amorphous mixed oxide of indium, gallium and zinc in the atomic proportions 3:2:1, O atom (bonded to 2 In, 1 Ga and 1 Zn at 1.89 to 2.19 Å), melt-quench model no. 3, without defects
functional: HSE06 on r2SCAN geometries
remark: such values missed their lab check; a learned potential made the glass
¹⁷O quadrupolar coupling constant C_Q: 1.70 MHz

second transition state in the aqueous cleavage of the Mo-N bond of MoO2(OH)-NHMoO2OH (a cluster model of the oxidised surface of a nitride of Mo) by HF2⁻, 3 further explicit waters, etchant at 1 mol/L, a path on which the metal first binds the new group; at this point: Mo-N breaks
functional: ωB97M-V/SMD//B3LYP-D4
intrinsic atomic orbital (IAO) charge on the Mo center: 1.94 e
charge of the departing N atom in the intrinsic atomic orbital basis: -0.93 e

Cu (Fm-3m), Al-Co pair (Al on Cu's site and Co on Cu's site), 108-site supercell, 4.38 Å apart, on lattice sites 4.37 Å apart, sharing 2 host neighbours
functional: r2SCAN
shortest Co-Cu interatomic distance: 2.53 Å
displacement of Co from the ideal lattice site: 0.01 Å

α-cristobalite SiO2(101) at a hydroxyl coverage of 4.9 nm⁻² (one OH per silanol Si), reaction O-La(C5H5)2* + H2O → O-La(C5H5)(OH)* + CpH (co-reactant's ligand exchange; following O-H* + LaCp3 → O-La(C5H5)2* + CpH; the grafted La is bonded to two O and two OH of the surface), in-plane supercell area of 1.63 nm²
functional: RPBE//r2SCAN+rVV10
remark: r2SCAN+rVV10 missed its lab check on barriers; a lower path may exist
E_a (from the adsorbed state): 0.84 eV
TS energy relative to isolated reactants: 0.46 eV
activation barrier for the reverse reaction, starting from the adsorbed products: 0.46 eV
overall barrier E_b (biggest climb from any state to a downstream state, up to and including desorption): 0.84 eV